DFT results

r2SCAN gives cubic VRu8Si7 (Pm-3m) a G of 110 GPa and an E of 292 GPa. r2SCAN+U predicts that monoclinic Ba2Sr6Ti5Re3O24 (C2/m) has a G of 109 GPa and an E of 274 GPa. r2SCAN+rVV10 gives orthorhombic Rb2CrSe2 (Immm) a G of 16 GPa and an E of 41 GPa. r2SCAN predicts that orthorhombic TiV3Co2AlB12 (Imm2) has a G of 216 GPa and an E of 515 GPa. r2SCAN gives orthorhombic Mn2FeO3 (Ibam) a G of 18 GPa and an E of 51 GPa. r2SCAN predicts that NaCl-type barium sulfide has a G of 26 GPa and an E of 65 GPa. r2SCAN+U gives triclinic Mo2O3(OH) (P1) a G of 76 GPa and an E of 197 GPa. r2SCAN+U+rVV10 gives tetragonal Na2VI4 (I4_1/amd) a G of 11 GPa and an E of 27 GPa. r2SCAN predicts that MgTi2Se3 (P63/mmc) has a G of 46 GPa and an E of 114 GPa. r2SCAN predicts that orthorhombic magnesium orthosilicate (Mg2SiO4) (Fddd) has a G of 36 GPa and an E of 99 GPa. Experiment gives Mg2SiO4 (gamma) a shear modulus of 119 GPa. Experiment gives Mg2SiO4 (orthorhombic, Pnma) a Young's modulus of 201 GPa (293 K, polycrystal average from single-crystal data). r2SCAN gives orthorhombic Mn5Ga3Ge2 (Cmcm) a G of 50 GPa and an E of 119 GPa. r2SCAN gives tetragonal V3Mn20C6 (I4/mmm) a G of 103 GPa and an E of 245 GPa. r2SCAN+U gives tetragonal LiZn2CoMn2O8 (P4_32_12) a G of 76 GPa and an E of 198 GPa. r2SCAN predicts that tetragonal TiTaFe4Sn2 (P4/mmm) has a G of 88 GPa and an E of 220 GPa. r2SCAN+U gives Na2Mn(SeO4)2·2H2O (P21/c) a G of 21 GPa and an E of 55 GPa. r2SCAN predicts that monoclinic Cu4MgO5 (C2/c) has a G of 49 GPa and an E of 128 GPa. r2SCAN+rVV10 predicts that trigonal CsInZr6F26 (P3m1) has a G of 22 GPa and an E of 56.7 GPa. r2SCAN predicts that tetragonal LiY2CoC2 (P4_2/mnm) has a G of 41 GPa and an E of 107 GPa. r2SCAN+rVV10 predicts that rhombohedral TlAg2IO6 (R-3) has a G of 36 GPa and an E of 98 GPa. r2SCAN gives half-Heusler YNiBi (F-43m) a G of 55 GPa and an E of 136 GPa. PBEsol predicts that tetragonal Co7Al6 (I4/mmm) has a G of 122 GPa and an E of 304 GPa. r2SCAN predicts that trigonal ScTa3Fe7Ni (P3m1) has a G of 87 GPa and an E of 223 GPa. r2SCAN predicts that V3Mn4Ga (R-3m) has a G of 73 GPa and an E of 171 GPa. r2SCAN gives TlCd2AuS4 (I4/m) a G of 19 GPa and an E of 49 GPa.